Calculated properties

Crystal & Case & Functional & Smallest bond length between C of the adsorbate and Rh of the surface [angstrom] & Smallest bond length between H of the adsorbate and Rh of the surface [angstrom] & Longest intra-adsorbate C-H bond length [angstrom] & Intramolecular C–C bond length of the adsorbed species [angstrom] \\
\hline
C$_{2}$H$_{5}$ on the (111) surface of rhodium precovered with 9.9 fluorine atoms per nm² & 1.01 nm² surface supercell & rev-vdW-DF2 & 2.12 & 1.84 & 1.17 & 1.50 \\